First-principles data

r²SCAN+D3(BJ) predicts that C18H4Cl4As4S4 (P-1) (+1.5% uniaxial strain along [001]) has a calculated energy gap of 0.90 eV.
DFT (r2SCAN) gives Cr4Ru (I4/m) (-1% isotropic strain within the (100) plane) a calculated energy gap of 0.00 eV.
HSE03 predicts that Li4Sr4As3P (Pm) (at 2 GPa) has a calculated energy gap of 1.50 eV.
HSE12s predicts that Rb3CrTe4 (I-43m) (-1% isotropic strain within the (001) plane) has a calculated energy gap of 0.00 eV.
HSE06+D3(BJ) predicts that VSeTe (P-3m1) (on the lattice of MoSeTe) has a calculated energy gap of 0.00 eV.
hybrid DFT (HSE06) predicts that MgVO3 (Cmcm) has a calculated energy gap of 3.87 eV.
r²SCAN+SOC predicts that TaVSi2As2 (P4mm) (+3.6% isotropic strain within the (110) plane) has a calculated energy gap of 0.00 eV.
mBEEF gives La4Sc3InO12 (P-1) (in the La4InGa3O12 lattice) a calculated energy gap of 4.69 eV.
DFT (PBEsol) gives Rb3SbBr6 (Fm-3m) (at 1.5 GPa) a calculated energy gap of 2.71 eV.
optPBE-vdW gives C6H3I2NSe3 (P-1) (under uniaxial strain of +3% in the [010] direction) a calculated energy gap of 0.42 eV.
DFT (PBEsol) gives Ba3Au4In2 (C2/m) a calculated energy gap of 0.00 eV.
MS0 gives GaAlAsSb (P2/m) a calculated energy gap of 0.00 eV.
hybrid DFT (HSE06) predicts that Rb4ZnCdGeSn (Cm) (in the Rb4ZnCdPbSn lattice) has a calculated energy gap of 0.47 eV.
DFT (r2SCAN) gives C7H5BrO2 (P2_1) a calculated energy gap of 2.44 eV.
OFR2 gives TiAgAl3 (P3m1) (at 5 GPa) a calculated energy gap of 0.00 eV.
rSCAN predicts that rock-salt tantalum carbide (Fm-3m) (+1.6% isotropic strain within the (001) plane) has a calculated energy gap of 0.00 eV.